Simulation summary

crystal  symmetry  case  method  remark  net magnetic moment μ [μB per atom]
Au2 Y3 Zn3  -  (010) thin film, about 10 Å thick (on the ordered crystal's own axes), with Gd for the outermost Y  HSE06  -  1.0
(100) tetragonal Cl5 Cs2 Ni1 surface  I4mm  7.2 Å film  r2SCAN+rVV10  -  0.1
monoclinic Fe1 Ta1 Te3  P2_1/m  -  r2SCAN+D3(BJ)  -  0.4
Fe2Ir5Ni2  C2/m  (100) surface, 10.5 Å film  LDA  not the ground state  0.7
Ti3Fe4Ga  P4/mmm  (110) surface, 4.1 Å film  PBEsol+SOC  doubtful  0.5
MnPtAl  P63/mmc  (11-20) surface, 6.4 Å film  r2SCAN  -  1.4
tetragonal Mo1 O6 Sn2  P4_2/mnm  -  PBEsol  -  0.1
(10-10) hexagonal Fe2 Mg1 surface  P6_3/mmc  12.4 Å film  WC  -  1.6
(11-20) hexagonal Ir1 Mn2 N1 surface  P-6m2  9.2 Å film  HSEsol  -  1.8
monoclinic F6 Fe1 Y1  C2/m  two-dimensional crystal, 2 layers  HISS  -  0.6
(001) orthorhombic Mn6 Mo1 Ti5 surface  Immm  18.7 Å film  PBEsol  -  0.2
(110) tetragonal Nb1 Ni1 O4 surface  I4_1md  9.3 Å film  PBEsol  -  0.2
Co2 Si1 Zn1  -  (110) thin film, about 11 Å thick (on the ordered crystal's own axes), with Ni for the outermost Co  PBEsol  -  0.0
(100) triclinic Ag1 O6 V2 surface  P-1  13.8 Å film  r2SCAN  -  0.1
(100) monoclinic Ni5 Pt2 surface  C2/m  4.0 Å film  PBEsol  -  0.7
tetragonal Ni4 Pt1  I4/m  -  PBEsol  -  0.6